## tetragonal V<sub>2</sub>Mo(110) slab (No. 139), 12.8 Å slab
WC results
work function φ: 4.77 eV

## orthorhombic NbW<sub>4</sub>Mo<sub>2</sub>(100) slab (No. 42), 7.9 Å slab
DFT-HSE06 results
work function φ: 4.07 eV

## tetragonal FePd<sub>3</sub>(100) slab (No. 139), 3.8 Å slab
BLYP results
work function φ: 4.33 eV

## rhombohedral LaRh<sub>2</sub>NiGa<sub>4</sub>(10-10) slab (No. 166), 6.0 Å slab
DFT-HSE06 results
work function φ: 3.96 eV

## RuPt8 (I4/mmm), (110) surface, 11.7 Å film
GAM results
work function φ: 5.37 eV

## tetragonal TiRu<sub>4</sub>Ge<sub>3</sub>(100) slab (No. 139), 8.5 Å slab
r2SCAN+SOC results
work function φ: 4.71 eV

## tetragonal MgTi<sub>2</sub>Nb(110) slab (No. 123), 4.7 Å slab
r2SCAN+SOC results
work function φ: 3.91 eV

## hexagonal CaPd<sub>2</sub>Sn(10-10) slab (No. 194), 11.8 Å slab
DFT-HSE06 results
work function φ: 3.50 eV

## hexagonal MgV<sub>4</sub>AlC<sub>2</sub>(11-20) slab (No. 187), 5.8 Å slab
r2SCAN+D3(BJ) results
work function φ: 3.60 eV

## Pt2Pd7 (P-62m), (10-10) surface, 6.6 Å film
DFT-HSE06 results
work function φ: 5.54 eV

## trigonal Ru<sub>3</sub>CuAl<sub>2</sub>(10-10) slab (No. 164), 10.9 Å slab
rev-vdW-DF2 results
work function φ: 4.88 eV

## RhPtCu4 (P4/mmm), (110) surface, 5.7 Å film
TM results
work function φ: 5.07 eV

## tetragonal Ti<sub>4</sub>CoGe<sub>3</sub>(101) slab (No. 140), 4.4 Å slab
DFT-r2SCAN results
work function φ: 4.23 eV

## monoclinic Sc<sub>2</sub>Zr<sub>2</sub>N<sub>3</sub>(001) slab (No. 12), 5.4 Å slab
DFT-HSE06 results
work function φ: 3.37 eV

## tetragonal Sc<sub>2</sub>BiO<sub>2</sub>(101) slab (No. 139), 7.0 Å slab
DFT-PBEsol results
remark: doubtful: the k-mesh, or the interpolation on it, may be too coarse
work function φ: 3.04 eV

## Sc<sub>4</sub>Ru<sub>3</sub>Si, (110) film, ca. 9 Å thick, in the ordered crystal's own setting, outermost Ru sites occupied by Os
HSE03 results
work function φ: 4.22 eV